With r²SCAN, we obtain for ordered Ag2ZnSiSe1.5S2.5 (P1, triclinic) (uniaxially strained by +4.5% along [100]) a lattice constant a of 6.795 Å, a lattice constant b of 6.648 Å, a lattice constant c of 7.930 Å, a density of 4.708 g/cm³, a mean distance to the nearest neighbour of 2.302 Å and a shortest distance from Ag to its first shell of neighbours of 2.543 Å.